According to rev-vdW-DF2, H transfer from adsorbed CH3CN to the Ni/Si-terminated NiSi(010) surface (unit cell with b < a < c) to give CH2CN* and H* has a C-H distance in the transition state (breaking bond) of 1.55 Å, a magnitude of the transition state's imaginary frequency (rigid slab) of 1024 cm-1, a net Bader charge on the adsorbate in the transition state of -1.91 e and a zero-point correction to the forward barrier of -0.17 eV.
According to B3LYP-D4/C-PCM, the aqueous cleavage of the In-P bond of In(OH)2(H2O)-PH2 (a cluster model of InP) by OH⁻ (no further explicit waters, etchant at 1 mol/L, hydrolysis) (remark: this method missed its lab check; the metal has fewer neighbors than in many solids, so may react far more easily than its film; the metal may hold too few waters; with so few waters the barrier may be far off; ωB97M-V's barriers on metals are below measured ones) has a Gibbs energy rise at 25 °C (between the two points that set ωB97M-V's barrier) of 121.2 kJ/mol.
According to r²SCAN+rVV10, the band of the Hf-O stretch of O bonded to Hf and Mo (mixed with the antisymmetric Hf-O stretch of O bonded to three Hf and Mo; Mo-O stretch of O bonded to three Hf and Mo; one mode per cell) at the reacting site before the step O-MoO2Cl* + H2O → O-MoO2(OH)* + HCl (earlier: MoO2Cl2 binds at O-H and loses Cl as HCl) on hydroxylated monoclinic HfO2(-111), with 2.3 terminal OH and 2.3 bridging OH per nm² (1.3 nm² cell) (remark: less sure, as it couples to atoms that were held) has a share of the named motion in the band of 43 %.
At the rev-vdW-DF2 level, the band of the Si-O stretch of OH bonded to Si (2 modes per cell) at the reacting site before the step Hf-O-H* + SiCl4 → Hf-O-SiCl3* + HCl (earlier: HfCl4 binds at O-H and loses Cl as HCl, then H2O replaces the grafted group's Cl with OH, releasing HCl (three times)) on hydroxylated α-cristobalite SiO2(101) (single silanols, 4.9 OH/nm²) (1.6 nm² per periodic cell) (remark: such values missed their lab check in r2SCAN+rVV10) shows a harmonic wavenumber (intensity-weighted mean) of 919 cm-1.
At the r²SCAN+rVV10 level, one Cr adatom on 4% biaxially tensile-strained free-standing monolayer 1H-MoS2 with two S vacancies, one on each face, as near as they can be (as adsorbed) shows a Bader charge of Cr of 0.70 e, a Hirshfeld moment of Cr of 4.15 μB, a net spin moment of 4 μB and a shortest Cr-Mo distance of 2.69 Å.
At the RPBE//rev-vdW-DF2 level, the splitting of surface-bound AlH(CH3)2 into surface-bound Al(CH3)2 and H on the Al/Ir-terminated (110) face of IrAl already carrying 9.8 adsorbed fluorine atoms per square nanometer (slab cell with a surface area of 1.02 nm²) (remark: this method puts whole depositions too far uphill; the surface itself rearranges; the layer rearranges into a higher form than its reference, and a lower one may exist; an adsorbed state may be short-lived; it may split as it lands; the layer has a lower arrangement that the search missed; the search may have missed a lower arrangement of the layer; may include a further rebuilding of the surface) shows a reaction energy (each species adsorbed separately) of -0.39 eV.
At the DFT (r2SCAN) level, an O atom (neighbours In at 2.12 Å (which has 5 O), In at 2.14 Å (5 O), Zn at 2.15 Å (4 O), In at 2.19 Å (5 O); 2.6 Å from the defect) at an O vacancy with one H 3.6 Å away (charge -1; as H on metal; the missing O was bonded to 1 In and 3 Zn; the metals nearest to the vacant site are In at 2.0 Å, Zn at 2.1 Å, In at 2.4 Å, In at 2.6 Å and Zn at 3.1 Å) in amorphous indium zinc oxide with an atomic In:Zn ratio of 1:1 (remark: not checked against measurements; a learned potential made the glass; it may ionize in a larger cell; metals trap two of the electrons, and in HSE06 such forms are almost never as stable as charge +1; without the cell's charged background, about 0.2 eV higher per unit of positive charge; with the core hole its sign may differ) shows an initial-state O 1s binding-energy shift (relative to its element's mean in the defect-free film) of 0.57 eV and an initial-state O 1s binding-energy shift (relative to the same atom without the defect) of 0.63 eV.
At the HSE06 on r²SCAN geometries level, an O atom (bonded to 1 In and 2 Ga at 1.83 to 2.22 Å) in amorphous phase of In-Ga-Zn-O with 1:3:2 cation stoichiometry (quenched structure 8, no defects) (remark: such values missed their lab check; a learned potential made the glass) shows a quadrupole coupling C_Q of ¹⁷O of 4.74 MHz.
At the r²SCAN+rVV10 level, the band of the symmetric C-H stretch of CH3 bonded to C (the lower in wavenumber of 2 such; one mode per cell) at the reacting site before the step ZnEt* → Zn* + Et* (earlier: ZnEt2 dissociates at its bond to Et) on bare Ir(111) (1.0 nm² cell) (remark: such values missed their lab check in r2SCAN+rVV10; noisy force constants) shows a harmonic wavenumber of 2946 cm-1, an anharmonic wavenumber (Morse estimate) of 2813 cm-1 and a harmonic wavenumber with D in place of H of 2116 cm-1.
At the hybrid DFT (HSE06) level, Ca on Al's site next to Ca on Al's site in wurtzite AlN [P63mc] (charge +1, spin 3/2, about C1 symmetry, nucleus: Al with 4 N at 1.86 to 1.89 Å, 1.86 Å from the atom with the most spin) (remark: the ground state is unsure; the isotropic part lacks core polarization) shows a principal ²⁷Al hyperfine value (smallest in size) of -8.88 MHz, a principal ²⁷Al hyperfine value (middle in size) of -9.65 MHz and a principal ²⁷Al hyperfine value (largest in size) of -10.0 MHz.
According to hybrid DFT (HSE06), a substitutional Si impurity at the O site in C-type lanthanum sesquioxide (remark: r2SCAN misplaces the host's 4f levels; a charge may not be stable; the host's gap may be too narrow) has a transition level above valence band (+5/+4) of 3.08 eV, a transition level below conduction band (+5/+4) of 1.86 eV, a transition level above valence band (+4/+3) of 3.25 eV and a transition level below conduction band (+4/+3) of 1.69 eV.
According to rev-vdW-DF2, an ordered monolayer of the phosphonic acid C8H19O3P (R-PO(OH)2 → RPO3* + H2, R = octyl) on bare NiAl(110) (4.33 molecules per nm², 1 per cell) (remark: this kind of calculation missed its lab check; such changes were mostly too negative) has a change in work function on coating of -2.04 eV.
According to RPBE, O diffusing along the (11-23)[1-100] STGB of hcp Ru (remark: the same calculation in r2SCAN missed its lab check) has an activation energy including any defect formation (along [1-100]) of 0.59 eV, an activation energy including any defect formation (along [11-2-2]) of 0.81 eV, an activation energy in the easiest direction minus the bulk's of -0.39 eV and an activation energy in the easiest direction minus the bulk's, plus the segregation energy of -1.99 eV.
At the PBEsol on HSE06 geometries level, a substitutional Rh impurity at the Hf site in ordered Hf0.5Zr0.5O2 [No. 7] (polar orthorhombic phase, Hf and Zr in alternate (001) planes, charge 0, spin 1/2, about C1 symmetry, nucleus: Rh with 6 O at 1.94 to 2.09 Å, part of the defect and with the most spin) (remark: transition-metal guests' couplings missed their lab check; the orbital term is left out, and may be large) shows an isotropic ¹⁰³Rh hyperfine coupling a of 23.0 MHz and an axial ¹⁰³Rh hyperfine coupling b (A∥ = a + 2b) of 21.3 MHz.
At the DFT (r2SCAN) level, a Zn atom (neighbours O at 1.87, 1.94 and 1.95 Å; nearest metal Zn at 2.79 Å; 2.41 Å from the defect) at an O vacancy (charge +2; the missing O was bonded to 4 Zn; nearest metals Zn at 2.1 Å, Zn at 2.4 Å, Zn at 2.5 Å, Zn at 2.5 Å and Zn at 3.0 Å) in amorphous gallium zinc oxide with an atomic Ga:Zn ratio of 1:5 (remark: not checked against measurements; a learned potential made the glass; without the cell's charged background, about 0.2 eV higher per unit of positive charge; with the core hole its sign may differ) shows an initial-state Zn 1s binding-energy shift (relative to its element's mean in the defect-free film) of 1.32 eV and an initial-state Zn 1s binding-energy shift (relative to the same atom without the defect) of 1.24 eV.
At the harmonic transition-state theory on RPBE//rev-vdW-DF2 level, the reaction Cu(P(CH3)3)(acac)* → Cu(P(CH3)3)* + acac* on Al-terminated θ-CuAl2(001) precovered with 21.9 Cu per nm² (1.83 nm² cell, acac: acetylacetonate) (remark: the surface itself rearranges; a bond is so stretched that an adsorbate may be little more than its pieces; the layer rearranges into a lower form than its reference; an adsorbed state may be short-lived; it may split as it lands; the saddle has no imaginary mode on a rigid slab; counts from the reactant's rearranged layer; the layer is metastable; may be too fast, as any rise to the separated fragments isn't counted) shows a log10 of the forward rate constant in s⁻¹ (200 °C) of 8.0, a log10 of the forward rate constant in s⁻¹ (300 °C) of 8.8 and a log10 of the forward rate constant in s⁻¹ (400 °C) of 9.3.
At the PBEsol on HSE06 geometries level, an N dangling bond (backed by three Al) (charge 0; spin moment 1 μB; 1.3 Å into the Al0.25Ga0.75N from the interface at the N face (000-1) of Al0.25Ga0.75N; nearest its centre are N at 0.0 Å, Al at 1.9 Å and Al at 1.9 Å) in a stack of Al2O3 on (0001)-oriented Al0.25Ga0.75N (remark: atoms' shifts narrowly missed their lab check; one small model of the interface; the glass has partly ordered) shows an initial-state N 1s binding-energy shift caused by the defect (one atom 0.0 Å from the defect's centre) of 0.37 eV, an initial-state Al 2p binding-energy shift caused by the defect (mean over 3 atoms 1.9 Å from the defect's centre) of -0.10 eV, an initial-state Al 2p binding-energy shift caused by the defect (one atom 2.8 Å from the defect's centre) of 0.06 eV, an initial-state N 1s binding-energy shift caused by the defect (one atom 2.8 Å from the defect's centre) of 0.11 eV, an initial-state N 1s binding-energy shift caused by the defect (mean over 2 atoms 2.9 Å from the defect's centre) of 0.06 eV and an initial-state N 1s binding-energy shift caused by the defect (one atom 3.1 Å from the defect's centre) of -0.02 eV.
According to HSE06 on r²SCAN geometries, an O atom (neighbours Ga at 1.84 Å (which has 4 O), In at 2.10 Å (6 O), In at 2.16 Å (5 O); 2.51 Å from the defect) at interstitial H (charge -1; as H on metal; nearest metals In at 1.8 Å, In at 1.9 Å, Ga at 2.6 Å, Ga at 3.0 Å and Ga at 3.1 Å) in amorphous indium gallium oxide with an atomic In:Ga ratio of 1:2 (remark: such values missed their lab check; a learned potential made the glass; usually not the lowest form at this charge; includes a lasting rearrangement of the glass) has a quadrupole coupling C_Q of ¹⁷O of 5.33 MHz and a field-gradient asymmetry η of 0.45.
According to harmonic transition-state theory on RPBE//rev-vdW-DF2, the reaction MeCpH* → (MeCp)* + H* on Si-terminated HfSi(210) (axes b < c < a) (MeCpH: 1-methylcyclopentadiene) (remark: the saddle is mainly another motion than the bond's breaking; the reactant is unbound in this method, so this means little) has a log10 of the forward rate constant in s⁻¹ (200 °C) of 8.9, a log10 of the forward rate constant in s⁻¹ (300 °C) of 9.7 and a log10 of the forward rate constant in s⁻¹ (400 °C) of 10.2.
According to HSE06 on r²SCAN geometries, an In atom (bonded to 5 O at 2.12 to 2.37 Å) in amorphous In-Ga-Zn oxide (In:Ga:Zn = 3:2:1) (defect-free, quenched sample 6) (remark: such values missed their lab check, which had only other elements; a learned potential made the glass; the sign means little, as η is near 1) has a quadrupole coupling C_Q of ¹¹⁵In of -178 MHz.
According to hybrid DFT (HSE06), a substitutional Cu impurity at the Y site in YAG (yttrium aluminium garnet) (remark: less sure for a partly filled d or f shell; the host's gap may be too narrow; this method missed its lab check) has a transition level above valence band (0/-1) of 1.21 eV, a transition level below conduction band (0/-1) of 5.07 eV, a transition level above valence band (-1/-2) of 4.01 eV and a transition level below conduction band (-1/-2) of 2.28 eV.
At the r²SCAN+rVV10 level, the previously adsorbate-free (110) face of rutile-structure SnO2 in which 2 fluorine atoms take the place of each of 3.1 oxygen atoms per nm² (1.29 nm² slab cell) (remark: sensitive to the slab's thickness) shows a shift of the vacuum level from the unmodified surface (against the potential deep in the slab) of 1.12 eV.
According to HSE06 on r²SCAN geometries, an O atom (bonded to 3 In at 2.07 to 2.11 Å) in amorphous indium gallium oxide with an atomic In:Ga ratio of 2:1 (quenched structure 6, no defects) (remark: such values missed their lab check; a learned potential made the glass) has a quadrupole coupling C_Q of ¹⁷O of 2.95 MHz.
According to HSE06 at r²SCAN's lattice, C at an interstitial site complexed with a Sn substitutional in elemental silicon (charge -1, Cs symmetry, local vibrational mode: the highest of 4 found about its light atoms) (remark: the defect has a further local mode, which wasn't calculated) has a harmonic wavenumber (64-site cell, one k-point) of 1063 cm-1.